With HISS, we obtain for a near-interface Si dangling bond with three Si back-bonds at SiO<sub>2</sub>/Si(001) in model 3 (0.8 Å into the Si from interface 2, total charge 0, reaction: Si• + H2O → Si-OH + H) (remark: one path at one site in one model; the bonds that change differ from those named; the released atom ends up bonded, not free; the products have a lower arrangement; not checked against measurements) an energy of the reaction-path end point relative to the neutral dangling bond and H<sub>2</sub>O at infinite separation of 0.11 eV. With RPBE, we obtain for a Ge dangling bond (backed by three Si) near the interface of SiO2 on relaxed Si0.75Ge0.25(001) (0.5 Å into the Si0.75Ge0.25 from interface 2, total charge 0, reaction: Ge• + H2O → Ge-OH + H) (remark: one path at one site in one model; the released atom ends up bonded, not free; an end point may not be fully relaxed; the products have a lower arrangement; not checked against measurements) an energy of the reaction-path end point relative to the neutral dangling bond and H<sub>2</sub>O at infinite separation of 1.53 eV.